Simulation summary

1. Pt3RhCu2Al6 in I4mm, +2% biaxial strain in the (001) plane: r2SCAN meta-GGA lowest optical phonon at the zone centre (negative if imaginary) 30.70 cm⁻¹
2. PbSnSe2 in P4/mmm: BEEF-vdW lowest optical phonon at the zone centre (negative if imaginary) -64.92 cm⁻¹
3. O in C2/m: HSE06+D3(BJ) lowest optical phonon at the zone centre (negative if imaginary) 21.61 cm⁻¹
4. Sc3TiIn4 in I4/mmm, in the unit cell of LuSc3In4: r2SCAN meta-GGA lowest optical phonon at the zone centre (negative if imaginary) 35.42 cm⁻¹
5. In2Al5As4Sb3 in R3m: DFT (PBEsol) lowest optical phonon at the zone centre (negative if imaginary) 24.76 cm⁻¹
6. PtCoSi2 in P21: MACE-MPA-0 (machine-learned potential) lowest optical phonon at the zone centre (negative if imaginary) 80.03 cm⁻¹
7. Mo2CSi in Pmm2: PET-MAD-S 1.6 (machine-learned potential) lowest optical phonon at the zone centre (negative if imaginary) 134.8 cm⁻¹
8. NbMnTe4 in P2/m: rVV10 lowest optical phonon at the zone centre (negative if imaginary) 44.74 cm⁻¹